Simulation summary

Calculations on NiAs2S4 (C2/m) with r²SCAN+rVV10 (remark: the magnetic order is undecided) yield a largest local moment of 1.37 Bohr magnetons, a volume magnetization μ0M of 0.05 T and an energy of the lowest non-ferromagnetic order relative to the ferromagnetic state of -18 meV per magnetic atom.

Calculations on Nb3V2Ge (P4_2/mmc, #131) with DFT-r2SCAN (remark: the magnetic order is undecided) yield a largest local moment of 1.16 Bohr magnetons, a volume magnetization μ0M of 0.00 T and an absolute spin polarisation at the Fermi level of 0.00 %.

Calculations on LaCu6Ta4Tc4O24 (P23, #195) with r²SCAN+U yield a largest local moment of 1.55 Bohr magnetons and a volume magnetization μ0M of 0.00 T.

With r²SCAN+U, we obtain for Zn3FeO4 (P2_1, #4) a largest local moment of 3.30 Bohr magnetons and a volume magnetization μ0M of 0.00 T.

With DFT-r2SCAN, we obtain for KCaGd4YO5Cl6 (P3, #143) (remark: the magnetic order is undecided) a largest local moment of 6.88 Bohr magnetons, a volume magnetization μ0M of 0.00 T and an energy of the lowest non-ferromagnetic order relative to the ferromagnetic state of -19 meV per magnetic atom.

Calculations on YAgTa2Te6 (P-1, #2) with r²SCAN+rVV10 (remark: the magnetic order is undecided) yield a largest local moment of 0.24 Bohr magnetons, a volume magnetization μ0M of 0.00 T, an absolute spin polarisation at the Fermi level of 0.00 % and an energy of the lowest non-ferromagnetic order relative to the ferromagnetic state of -3 meV per magnetic atom.

With DFT-r2SCAN, we obtain for La3Mn2N5 (Immm, #71) a largest local moment of 2.89 Bohr magnetons, a volume magnetization μ0M of 0.00 T, an absolute spin polarisation at the Fermi level of 0.00 % and an energy of the lowest non-ferromagnetic order relative to the ferromagnetic state of -182 meV per magnetic atom.

With r²SCAN+U, we obtain for Cu2NiF8 (Pbcn, #60) a largest local moment of 1.65 Bohr magnetons, a volume magnetization μ0M of 0.00 T and an energy of the lowest non-ferromagnetic order relative to the ferromagnetic state of -138 meV per magnetic atom.